Crystal & System & Method & Remark & Segregation energy from its most stable site in bulk Cu (negative if bound) (most stable site) [eV] \\
\hline
S at the Σ7 (321)[-111] symmetric tilt grain boundary in fcc Cu & 1.05 solute atoms per nm² & RPBE & the same calculation in r2SCAN missed its lab check & -0.91 \\